Calculated properties

Q: What does r2SCAN give for intermetallic Sc2TcBe (space group Fm-3m, cubic)?
A: The formation energy per atom is -0.1 eV atom⁻¹.

Task: estimate the r2SCAN result for η-AlF3.
Answer: formation energy per atom -3.9 eV atom⁻¹
Experimentally, AlF3 (trigonal, R-3c) has a formation enthalpy of -1510 kJ/mol (298.15 K).

Task: estimate the r2SCAN result for ordered Cs1.5Rb0.5O (space group R-3m, rhombohedral).
Answer: formation energy per atom -1.1 eV atom⁻¹

Task: estimate the PBEsol result for the indium antimonide In2Sb (space group P-3m1, trigonal).
Answer: formation energy per atom 0.0 eV atom⁻¹

Q: What does r2SCAN give for the niobium vanadium boride NbVB4 (space group Immm, orthorhombic)?
A: The formation energy per atom is -0.7 eV atom⁻¹.

Q: What does r2SCAN+rVV10 give for CsAg2PS4 (space group I-42m, tetragonal)?
A: The formation energy per atom is -0.6 eV atom⁻¹.

Task: estimate the r2SCAN result for LiTaB4 (space group P6/mmm).
Answer: formation energy per atom -0.5 eV atom⁻¹

Task: estimate the r2SCAN result for LiBa2NpO6 (space group Fm-3m).
Answer: formation energy per atom -2.9 eV atom⁻¹

Q: What does r2SCAN+rVV10 give for ordered Na0.5Li0.5Cl (space group R-3m, rhombohedral)?
A: The formation energy per atom is -2.1 eV atom⁻¹.

Task: estimate the r2SCAN result for CaMgSn2O6 (space group R3).
Answer: formation energy per atom -2.4 eV atom⁻¹

Task: estimate the r2SCAN+rVV10 result for the cesium rubidium aluminum chloride Cs2RbAlCl6 (space group Fm-3m, cubic).
Answer: formation energy per atom -2.2 eV atom⁻¹

Q: What does PBE give for the gold thallium germanide Au3TlGe (space group P4mm, tetragonal)?
A: The formation energy per atom is 0.0 eV atom⁻¹.

Q: What does r2SCAN give for YB3O6 (space group Ibam)?
A: The formation energy per atom is -3.0 eV atom⁻¹.

Q: What does r2SCAN+rVV10 give for Tl2HgSnS4 (space group I-42m)?
A: The formation energy per atom is -0.4 eV atom⁻¹.

Task: estimate the HSE06 result for BiAlWO6 (space group P312).
Answer: formation energy per atom -2.1 eV atom⁻¹

Q: What does r2SCAN give for the sodium strontium gallium arsenide Na3Sr3GaAs4 (space group P6_3mc, hexagonal)?
A: The formation energy per atom is -1.0 eV atom⁻¹.